- a shorted capacitor of polar (Pca21) ZrO2 (001) between Mo(110) electrodes, 10 cation planes thick, bcc Mo strained to fit the film, abrupt single-domain model, polarization counted from cubic fluorite, at the interface that the polarization points away from: r²SCAN+rVV10 (remark: not checked against measurements) density of atomic contacts across the interface between film-side O and electrode-side Mo 18.8 per nm², minimum distance between O in the film and Mo in the electrode 2.06 Å, average O(film)–Mo(electrode) contact distance 2.18 Å, density of atomic contacts across the interface between film-side Zr and electrode-side Mo 26.3 per nm², minimum distance between Zr in the film and Mo in the electrode 2.94 Å, average Zr(film)–Mo(electrode) contact distance 3.42 Å
- a shorted capacitor of polar (Pca21) Hf0.5Zr0.5O2 (001) between Mo(110) electrodes, 8 cation planes thick, ordered alloy, bcc Mo strained to fit the film, abrupt single-domain model, polarization counted from cubic fluorite, with Mo in place of all the outermost cations and 1 O added for each outermost cation at its top interface, polarized toward the top interface, at the interface that the polarization points toward: r²SCAN+rVV10 (remark: not checked against measurements; the film reconstructed here) density of atomic contacts across the interface between film-side O and electrode-side Mo 27.8 per nm², minimum distance between O in the film and Mo in the electrode 1.98 Å, average O(film)–Mo(electrode) contact distance 2.10 Å, areal number density of molybdenum–molybdenum contacts between film and electrode 20.2 per nm², shortest interatomic distance between molybdenum in the film and molybdenum in the electrode 2.65 Å, mean Mo–Mo contact length across the film/electrode interface 3.17 Å